crystal  symmetry  system  functional  remark  result
the aqueous conversion of [Ce(C5H7O2)(OH)(H2O)5]⁺ (dodecahedral, doublet, ligand bound by 2 carbonyl O) to [Ce(C5H7O2)(OH)(H2O)4]⁺ (pentagonal bipyramidal, doublet, ligand bound by 2 carbonyl O)  -  balanced by liquid water; ligand, in any protonation state: acetylacetonate  ωB97M-V/SMD//B3LYP-D4 with 12 explicit outer waters and a learned potential's vibrations  not checked against measurements; unsure by about 10 kJ/mol  standard Gibbs energy change at 25 °C 5.0 kJ/mol
surface reaction AlH(CH3)2Cl(ads) + RhCl2(ads) → Al(CH3)2Cl(ads) + RhHCl2(ads) on Al/Rh-terminated RhAl(110)  -  -  RPBE//rev-vdW-DF2  this method puts whole depositions too far uphill; a bond is so stretched that an adsorbate may be little more than its pieces  reaction energy (each species adsorbed separately) 0.37 eV
amorphous InGaZnO4  -  O atom (bonded to 1 In, 1 Ga and 2 Zn; 3.68 Å from the defect) at an O vacancy (charge +2; the missing O was bonded to 2 In and 1 Zn; nearest metals Zn at 2.0 Å, In at 2.1 Å, In at 2.3 Å, Zn at 2.7 Å and Zn at 3.1 Å)  LAK on r²SCAN geometries  such values missed their lab check; a learned potential made the glass; the sign means little, as η is near 1  quadrupole coupling C_Q of ¹⁷O 2.09 MHz
corundum (Al2O3)  -  C_O–Zr_Al, charge -1, C1 symmetry, local vibrational mode: the 2nd highest of 2  HSE06 at r²SCAN's lattice  its lab check passed, but had no case like this; may lie within the host's longitudinal optical band  harmonic wavenumber 917 cm-1
homogeneous gas reaction in which ScCl3 and AlH(CH3)2 swap ligands to yield ScHCl2 and Al(CH3)2Cl  -  -  collision-limit rate theory on CCSD(T)//ωB97X-D3(BJ)  not checked against measurements; no saddle was found, and the real rate may be far lower; the pair may be trapped as a complex  log10 of an upper bound on the rate constant in cm³ molecule⁻¹ s⁻¹ (100 °C, high-pressure limit) -16.1; log10 of an upper bound on the rate constant in cm³ molecule⁻¹ s⁻¹ (200 °C, high-pressure limit) -14.5; log10 of an upper bound on the rate constant in cm³ molecule⁻¹ s⁻¹ (300 °C, high-pressure limit) -13.4; log10 of an upper bound on the rate constant in cm³ molecule⁻¹ s⁻¹ (400 °C, high-pressure limit) -12.6
interstitial hydrogen in amorphous indium gallium zinc oxide (In:Ga:Zn = 2:1:1)  -  -  DD-PBE0  a learned potential made the glass; not checked against measurements; some of its traps are shallow in r2SCAN, and may ionise in a larger cell  standard deviation over sites of the energy as a hydroxyl beside two trapped electrons less that as a hydride (charge -1) 0.43 eV
amorphous HfO2 with 6.7 OH per nm²  -  intact adsorbed SiHMe3, coverage 0.84 per nm²  r²SCAN on r²SCAN+rVV10 geometries  one small patch, and a learned potential made the glass  shift of the vacuum level by the adsorbate (relative to the adsorbate-free surface) -0.30 eV
CHC(ads) on (Co,Si)-terminated CoSi(100) (Si precoverage = 13.7 atoms/nm²)  -  surface cell area 1.17 nm²  rev-vdW-DF2  -  net Bader charge on the adsorbate -2.05 e; work function change on adsorption -0.05 eV; highest harmonic wavenumber of the adsorbate 2976 cm-1
initially bare MgO(100), after adsorbing 2.8 HCl per nm²  -  removal of one surface atom as H2O(g), 1.41 nm² cell  r²SCAN+rVV10  not checked against measurements; a rebuilt layer, which a real surface needn't reach; an upper bound  removal energy (at the easiest site found, with any ligands taken from the surface) 1.85 eV
hexagonal La2O3  P-3m1  C on La's site, in its lowest form at each charge  HSE06  not checked against measurements  change in formation energy at a hydrostatic volume change of -1.5% (charge +1, Fermi level at the valence band top) 45 meV; change in formation energy at a hydrostatic volume change of +1.5% (charge +1, Fermi level at the valence band top) -74 meV; change in formation energy at -2% biaxial strain in the (001) plane (charge +1, Fermi level at the valence band top) -381 meV; change in formation energy at +2% biaxial strain in the (001) plane (charge +1, Fermi level at the valence band top) 204 meV; change in formation energy at -1% strain under uniaxial stress along [100] in the most favourable orientation (charge +1, Fermi level at the valence band top) -12 meV; change in formation energy at +1% strain under uniaxial stress along [100] in the most favourable orientation (charge +1, Fermi level at the valence band top) 14 meV
a-Si2N2O (NH2: 1.7 nm⁻², OH: 3.4 nm⁻², NH: 3.4 nm⁻²)  -  Si3H8 adsorbed, 1.18 nm² supercell  transition-state theory on optB88-vdW//r²SCAN+rVV10  not checked against measurements; one patch of a glass that a learned potential made; the slab has a lower form  Arrhenius activation energy of molecular desorption (250 °C) 0.60 eV; log10 of the rate constant of molecular desorption in s⁻¹ (150 °C) 10.0; log10 of the rate constant of molecular desorption in s⁻¹ (250 °C) 11.4; log10 of the rate constant of molecular desorption in s⁻¹ (350 °C) 12.3; log10 of the rate constant of molecular desorption in s⁻¹ (450 °C) 13.0
decomposition of adsorbed BHN(C(CH3)(NCH3))(CH3) to adsorbed BN(C(CH3)(NCH3))(CH3) and adsorbed H over Ir(111)  -  -  rev-vdW-DF2  -  B-H distance in the transition state (breaking bond) 1.61 Å; magnitude of the transition state's imaginary frequency (rigid slab) 257 cm-1; net Bader charge on the adsorbate in the transition state 0.02 e; zero-point correction to the forward barrier -0.03 eV
Ir4Ca3Ge4  No. 217  cell and coordinates from the r²SCAN meta-GGA  HSE06 + Boltzmann transport with a constant mean free path  the same calculation in r2SCAN missed its lab check  apparent carrier density from the size of the mean Hall coefficient at 295 K 2.56 ×10²² cm⁻³; Hall mobility at 295 K per nm of mean free path 0.871 cm²/(V s)
diamond cubic Si  No. 227  Ga_Si–Fe_i, charge +1, spin 2, about Cs symmetry, nucleus: Si with 4 Si at 2.36 to 2.40 Å and 1 Fe at 2.89 Å, 2.89 Å from the atom with the most spin, mean of 2 alike  r²SCAN on HSE06 geometries  -  net spin on the atom (in its Voronoi cell) 0.000 electrons
bixbyite In2O3  No. 206  Vac_O, charge +1, spin 1/2, about C1 symmetry, nucleus: O with 4 In at 2.15 to 2.28 Å, 2.15 Å from the atom with the most spin  r²SCAN on HSE06 geometries  probably depends on the cell's size; the sign means little, as η is near 1  quadrupole coupling eQVzz/h of ¹⁷O -1.49 MHz
gas-phase reaction MoOCl4 + Si(OH)(CH3)(OSiH3)2 → MoO(OSi(CH3)(OSiH3)2)Cl3 + HCl  -  second reactant: a molecular model of a silanol beside a methyl; surface modeled: a low-k organosilicate  transition-state theory with Eckart tunneling on PW6B95-D3(BJ)//ωB97X-D3(BJ)  not checked against measurements  log10 of the rate constant in cm³ molecule⁻¹ s⁻¹ (100 °C, high-pressure limit) -16.4; log10 of the rate constant in cm³ molecule⁻¹ s⁻¹ (200 °C, high-pressure limit) -16.5; log10 of the rate constant in cm³ molecule⁻¹ s⁻¹ (300 °C, high-pressure limit) -16.5; log10 of the rate constant in cm³ molecule⁻¹ s⁻¹ (400 °C, high-pressure limit) -16.5
cleavage of hydrogen from surface-bound NH3, with NH2 and H both staying adsorbed, on TaSi2(10-12) terminated by silicon  -  -  harmonic transition-state theory on r²SCAN+rVV10//rev-vdW-DF2  the same calculation in rev-vdW-DF2 missed its lab check on barriers  log10 of the forward rate constant in s⁻¹ (200 °C) 3.8; log10 of the forward rate constant in s⁻¹ (300 °C) 5.3; log10 of the forward rate constant in s⁻¹ (400 °C) 6.5; log10 of the backward rate constant in s⁻¹ (300 °C, per site at unit coverages) -2.5; log10 of the reaction probability per collision from the gas (300 °C) -2.9
CH3C(ads) → CH2C(ads) + H(ads) on TiSi(210) (Si termination, b < c < a setting)  -  -  harmonic transition-state theory on rev-vdW-DF2  this method missed its lab check on barriers  log10 of the forward rate constant in s⁻¹ (200 °C) 7.7; log10 of the forward rate constant in s⁻¹ (300 °C) 8.7; log10 of the forward rate constant in s⁻¹ (400 °C) 9.4; log10 of the backward rate constant in s⁻¹ (300 °C, per site at unit coverages) 10.4
amorphous Ga-Zn mixed oxide with a molar Ga-to-Zn ratio of 1:5  -  metal with the most spin at an O vacancy holding one H (charge 0; with one electron trapped on metals)  LAK on r²SCAN geometries  not checked against measurements; a learned potential made the glass; the isotropic part lacks core polarization; such forms are almost never the stable ones; most sites may ionize in a larger cell  isotropic ⁶⁷Zn hyperfine coupling (mean over 5 sites where that is Zn) 397 MHz; isotropic ⁶⁷Zn hyperfine coupling (lowest of 5 sites where that is Zn) 342 MHz; isotropic ⁶⁷Zn hyperfine coupling (highest of 5 sites where that is Zn) 532 MHz; scatter (1σ) of the isotropic ⁶⁷Zn hyperfine coupling (over 5 sites where that is Zn) 78 MHz
aqueous cleavage of the Si-Si bond of SiH2(OH)-SiH2CH3 (a cluster model of carbon-doped silicon) by OH⁻  -  with 3 extra explicit water molecules and 1 M etchant, via an associative route  r²SCAN-D4/SMD//B3LYP-D4  this method missed its lab check  Gibbs energy barrier at 25 °C (largest rise from the reactants or any minimum reached first) 67.5 kJ/mol; log10 of the Eyring rate per bond in s⁻¹ (25 °C, 1 mol/L of etchant) 1.0
GaN  P63mc  Bi on N's site at the extrinsic stacking fault on (0001), charge 0  PBEsol on r²SCAN geometries  not checked against measurements  segregation energy (on the site nearest the fault plane, negative if bound) -0.060 eV; segregation energy (on the lowest site near the fault, negative if bound) -0.101 eV
dissociative electron attachment to gas-phase C2H5Cl yielding C2H5⁻ + Cl  -  parent molecule: chloroethane  r²SCAN-D4//ωB97X-D3(BJ)  not checked against measurements  thermochemical threshold energy at 0 K 3.85 eV
freestanding (111)-oriented monoclinic Hf0.5Zr0.5O2 (P21/c) thin film with a thickness of 5 cation layers  -  Hf and Zr on alternating planes, each surface covered with 1 H2O per 49 Å² cell  one-shot HSE06 on r²SCAN+rVV10 orbitals and geometries  the same calculation in r2SCAN+rVV10 missed its lab check  surface energy (mean of both faces, relative to the crystal and free H2O at 0 K) 0.81 J/m²; energy change from the bare film (per H2O taken up, negative if favorable) -1.492 eV
gas-phase dissociation Ni(EtCp)(OH) → Ni(EtCp) + OH  -  -  r²SCAN-D4//ωB97X-D3(BJ)  not checked against measurements  bond dissociation energy at 0 K 4.41 eV
polar orthorhombic (space group No. 29) ZrO2 co-substituted with Gd (6.25% of cation sites) and Ti (3.12% of cation sites) plus compensating O-site vacancies (1.56% of O sites)  -  σ = 0, Zr29Gd2TiO63 SQS (one configuration), monodomain, direction 1 = longest axis, direction 3 = +P defined from the fluorite structure  HSE06  not checked against measurements  elastic constant C44 76 GPa; elastic constant C55 51 GPa; elastic constant C66 101 GPa
pair of neutral Si and Bi atoms in vacuum  -  μ < 0 if Bi is δ−, lowest-energy electronic solution found  scalar-relativistic r²SCAN  -  dipole moment (2 Å apart) 0.23 D; dipole moment (2.2 Å apart) 0.23 D
amorphous SiO2 with 4.1 OH per nm²  -  etch step (*O)3SiF + HF(g) + H2O(g) → (*O)2SiF2 + *OH + H2O(g) (HF breaking the Si-O back bond, with H2O as the proton's relay), at a site where one Si atom starts bonded to F at 1.59, O at 1.60, O at 1.62, O at 1.63 Å, 1.45 nm² cell  rev-vdW-DF2//r²SCAN+rVV10  r2SCAN+rVV10 missed its lab check on barriers; a higher saddle may lie on the way; one patch of a glass that a learned potential made; one site of one small amorphous model; the reference surface relaxed to a lower form; the surface is metastable, as it has a lower form  activation barrier (from the adsorbed state) 0.71 eV; transition-state energy (relative to the separated reactants) -0.59 eV; reverse barrier (from the adsorbed products) 0.97 eV
diamond-cubic Ge  -  Vac_Ge–O_i, at the measured lattice, charge -1, spin 1/2, about Cs symmetry, nucleus: Ge with 4 Ge at 2.47 to 2.55 Å, 2.55 Å from the atom with the most spin  r²SCAN on HSE06 geometries  probably depends on the cell's size; sensitive to the k-mesh  net spin on the atom (in its Voronoi cell) 0.048 electrons
gaseous TaI  -  name: tantalum monoiodide  ωB97M-V//ωB97X-D3(BJ)  -  Ta 6s share of the extra electron's orbital in the relaxed anion 79 %; Ta 5d share of the extra electron's orbital in the relaxed anion 8 %; I 5p share of the extra electron's orbital in the relaxed anion 5 %; share of the extra electron's orbital in the relaxed anion that lies outside the free atoms' occupied shells 7 %; root-mean-square radius of the extra electron's orbital in the relaxed anion 2.3 Å
amorphous silicon oxycarbide with 9% C and no H (modelled as Si42C10O64)  -  one N2 molecule, at one cell's lowest site, centred 3.22 Å from the nearest atom of the undisturbed glass, closest contact N to O 3.04 Å  rev-vdW-DF2 on r²SCAN+rVV10 geometries  not checked against measurements; the glass is a bond-switching model; for the intact gas, which may also react with the glass  solution energy (from the free gas, negative if bound) -0.29 eV
Ni2Si  Pnma  0.2 at.% excess Si  RPBE + dilute-defect thermodynamics  the same calculation in r2SCAN missed its lab check on diffusion in compounds  effective activation energy at 300 °C of diffusion by the Ni vacancy, formation plus migration (along c) 0.99 eV; effective activation energy at 300 °C of diffusion by the Si antisite-vacancy pair, formation plus migration (along c) 0.94 eV; effective activation energy at 300 °C of diffusion by the Ni interstitial, formation plus migration (along c) 4.06 eV; effective activation energy at 300 °C of diffusion by the Si interstitial, formation plus migration (along c) 3.07 eV
a regular C-C bond with added O near the interface of SiO2 on the polar faces of 4H-SiC (model 4)  -  1.1 Å into the 4H-SiC from interface 1, the Si face, (0001), of 4H-SiC against SiO2  HISS  one site in one model; shallow levels aren't counted; the passivant doesn't stay bonded at the defect; the defect moves or rebonds away from this site; includes a wider rearrangement of the stack  stable charge with the Fermi level at the VBM of 4H-SiC 2 e; stable charge with the Fermi level at the CBM of 4H-SiC 0.00 e